Calculated properties

[HISS] tetragonal Sr2Sb2Te(101) (#139), 4.2 Å thick layer: ionization potential = 3.74 eV
[AM05] hexagonal Zr5InPb3 (#193), Hg substituting for In, 1 in every 4 substituted: density of states within about 0.4 eV of the Fermi level = 0.716 states/eV per atom
[DFT-r2SCAN] orthorhombic BaCu2Al(010) (#59), 13.9 Å thick layer: surface energy = 0.95 J/m2
[DFT-PBEsol] Au2SbTe (R-3m), (11-20) surface, 6.1 Å film: surface energy = 0.58 J/m2
[MS1] Sc2Rh6B (Fm-3m), (111) surface, 18.3 Å film: density of states within about 0.2 eV of the Fermi level = 0.721 states/eV per atom
[DFT-r2SCAN] trigonal Cu2HfAs2 (#164), S substituting for As, 1 in every 18 substituted: lattice constant a = 3.916 Å, lattice constant c = 6.351 Å, mean distance from the doped site to its 7 nearest neighbours = 2.559 Å, change in volume per atom = -0.393 %
[DFT-HSE06] TiNb4Mo5 (P4/mmm), (110) surface, 9.0 Å film: density of states within about 0.2 eV of the Fermi level = 0.770 states/eV per atom
[SevenNet-l3i5 (machine-learned potential)] γ′-TaCo3, Pb substituting for Ta, 1 in every 8 substituted: substitution energy = 2.49 eV